DFT results

Compound, System, Theory, Remark, Result
amorphous InGaZnO4, "O atom (bonded to 1 In, 1 Ga and 2 Zn; 3.09 Å from the defect) at interstitial H (charge -1; as H on metal; nearest metals Zn at 1.6 Å, Zn at 1.8 Å, Ga at 2.6 Å, Zn at 2.7 Å and In at 3.2 Å)", DFT-r2SCAN, "not checked against measurements; a learned potential made the glass; usually not the lowest form at this charge; without the cell's charged background, about 0.2 eV higher per unit of positive charge; with the core hole its sign may differ", initial-state oxygen 1s core-electron binding energy minus its mean value in the film without defects 0.58 eV; initial-state ΔBE(O 1s) vs. the same atom without the defect -0.09 eV
amorphous SiO2 with 4.1 OH per nm², "reaction O-H* + Mo(PhEt)2 → O-Mo(PhEt)(PhEt·H)* (Mo(PhEt)2 = bis(ethylbenzene)molybdenum) at a full inhibitor layer of acetic acid (bound by AcOH + OH* → C2H3O2* + H2O; 3.4 per nm²), less one molecule per cell,, 1.45 nm² cell", HSE06-D3(BJ)//r²SCAN+rVV10, not checked against measurements; one patch of a glass that a learned potential made; the slab has a lower form, energy of the adsorbed products relative to the separated reactants 0.89 eV